aqueous-phase [Hf(C6H8N3O2)(OH)3(H2O)] (capped octahedral, singlet, ligand bound by 1 amine N, 1 carboxyl O and 1 ring N, protonated at ring N; ligand, in any protonation state: L-histidinate) was studied in B3LYP-D4/C-PCM with 12 explicit outer waters, where its average Hf–O(carboxyl) bond length equals 2.225 Å, its d_av(Hf–N_ring) equals 2.371 Å, its d_av(Hf–N_amine) equals 2.371 Å, its mean Hf–OH bond distance equals 2.065 Å, its mean hafnium–oxygen distance for inner-sphere water ligands equals 2.338 Å and its number of solute–outer water hydrogen bonds with the solute as donor equals 4.